DFT results

* dried amorphous SiO2 surface with strained, exposed Si and a free OH density of 1.4 nm⁻², C atom (in C8H11O2Si; bonded to 3 H and O; one of 2 alike) of reacted SiPh(OMe)3 (split into C8H11O2Si (on O) and CH3O (on Si)), coverage 0.69 per nm²: r²SCAN+rVV10 (remark: one small patch, and a learned potential made the glass; the surface is metastable, as it has a lower form; other products may be lower) bonded C–H distance 1.09 angstrom, bonded C–O distance 1.42 angstrom, z − z(top heavy atom of the adsorbate-free surface) 2.0 angstrom